First-principles data

PBEsol+DMFT run on MnAlF5 in Immm, +0.8% biaxial strain in the (100) plane finished: largest screened d-shell local moment in the paramagnetic phase = 4.929 μB, largest instantaneous d-shell magnetic moment = 4.936 μB
PBEsol+DMFT run on Sc4TiNbIn6 in I4/mmm finished: largest screened d-shell local moment in the paramagnetic phase = 0.232 μB, largest instantaneous d-shell magnetic moment = 1.750 μB, quasiparticle mass enhancement = 1.045
PBEsol+DMFT run on FeRhNi in I4mm finished: largest screened d-shell local moment in the paramagnetic phase = 2.127 μB, largest instantaneous d-shell magnetic moment = 2.563 μB
PBEsol+DMFT run on RhAl3 in P4/nmm finished: largest screened d-shell local moment in the paramagnetic phase = 0.055 μB, largest instantaneous d-shell magnetic moment = 1.093 μB, quasiparticle mass enhancement = 1.042